Simulation summary

P-6m2 LiPd(10-11) on P63mc AlN(11-20) | r2SCAN+rVV10 | shortest distance across the interface 1.88 Å | interfacial dipole energy -0.375 eV
MgBr₂(0001) [P3̄m1]/PbTiO₃(100) [P4mm] | r2SCAN+rVV10 | separation work 0.274 J/m² | shortest distance across the interface 3.12 Å | interfacial dipole energy -0.306 eV
LaZn₅(101̄0) [P6/mmm]/CdCl₂(0001) [R3̄m] interface | r2SCAN+rVV10 with HSE06 band edges (remark: this method failed a lab check: a barrier's change between two metals on one substrate) | φ_Bn 0.792 eV | φ_Bp 4.07 eV
CaS(100) [Fm3̄m]/ZrOS(100) [P2₁3] | r2SCAN+rVV10 | separation work 1.37 J/m² | shortest distance across the interface 2.41 Å | interfacial dipole energy -0.150 eV